DFT results

Ga2AlAs3 (space group P3m1), pressure: 1 GPa by LDA (VWN) → theoretical band gap Eg 0.65 eV
LaY3Ni4 (space group Cm) by DFT (LDA) → theoretical band gap Eg 0.00 eV
CdHgO2 (space group P6_3/mmc) by DFT (PBEsol) → theoretical band gap Eg 0.32 eV
AlY2Sc (space group P4/mmm) by hybrid DFT (HSE06) → theoretical band gap Eg 0.00 eV
Cd3Zn2Se3STe (space group Cm), uniaxial strain ε = -1% along [010] by vdW-DF3-opt1 → theoretical band gap Eg 0.16 eV
YbCo2 (space group Fd-3m) by hybrid DFT (HSE06) → theoretical band gap Eg 0.00 eV
RbNa2BN2 (space group I4/mmm) by DFT (r2SCAN) → theoretical band gap Eg 2.61 eV
LiO8 (space group C2), -2.4% (001) biaxial strain, out-of-plane dimension fixed by HSEsol → theoretical band gap Eg 0.00 eV